[r2SCAN] ordered Sn₀.₂₅Si₀.₂₅Ge₀.₅ [Amm2], Co incorporated on the Si sublattice, substituted fraction x = 1/8: substitution energy E_sub = 1.53 eV
[BEEF-vdW] Al₂Zn₂Ca [Cmme], Si incorporated on the Al sublattice (5-fold site), substituted fraction x = 1/12 (remark: doubtful: it includes the strain energy of another functional's geometry): substitution energy E_sub = -0.25 eV
[PBEsol] Al₈CuAgW₂ [P312], Ta incorporated on the W sublattice (next to 9 Al and 3 Cu), substituted fraction x = 1/6: substitution energy E_sub = -0.21 eV
[HSE06] Zr5Ga4 [P63/mcm], Ta substituting for Zr (14-fold site), 1 in 20: substitution energy E_sub = 0.44 eV